DFT results

| Crystal | Space group | System | Functional | Remark | Result | measured |
|---|---|---|---|---|---|---|
| La4Se3SO4 | Cm | - | r²SCAN | doubtful: it includes the strain energy of another functional's geometry | E_form -2.89 eV atom⁻¹ | - |
| CaPt2In7 | I4/mmm | neutral In vacancy (12-fold site), 30-atom cell, from the pure elements | PBEsol | - | energy of formation 1.29 eV | - |
| Ba8SrPt4 | P-1 | neutral vacancy on the Ba sublattice (site 1 of 4), 26-atom host supercell | PBEsol | - | density of states within about 0.4 eV of the Fermi energy 0.703 states/eV per atom | - |
| Ni2Mo3O8 | P63mc | Al substituting for Ni (4-fold site), sublattice concentration 1/4 | AM05 | - | net μ_spin per cell 5 μB; largest atomic spin magnetic moment 1.443 μB | - |
| (110) HfZr5In4 surface | P4/mmm | 8.8 Å thick film | HSE06 | - | computed band-gap energy 0.00 eV | - |
| α-MoB2 | P6/mmm | - | r²SCAN | - | lattice constant a 3.017 Å; unit cell dimension c 3.323 Å | a = 3.05, c = 3.113 Å (AlB2 type) |
| KTlI2 | C2/m | - | PBEsol | doubtful: it relaxed to a cell whose proportions differ from the given one's by over 8% | Debye temperature derived from elastic moduli 109.0 K | - |
| (100) V8Ni surface | I4/mmm | 4.3 Å thick film | PBEsol | doubtful: the cells may be in different spin or electronic states, so their differences needn't come from the stated change | density of states within about 0.2 eV of the Fermi energy 1.421 states/eV per atom | - |
| MgHg2Se3 | Imm2 | - | HSE06 | - | E_form -0.67 eV atom⁻¹ | - |
| BaMgPH | P3m1 | - | mBEEF | - | cell volume per atom 21.6 Å³ per atom | - |
| La2PdAl6 | P-3m1 | - | PBEsol | - | cell volume per atom 20.2 Å³ per atom | - |
| CrAl7 | Fm-3m | neutral N in an interstitial position, 32-atom host supercell | MS1 | doubtful | net μ_spin per cell 13.36 μB | - |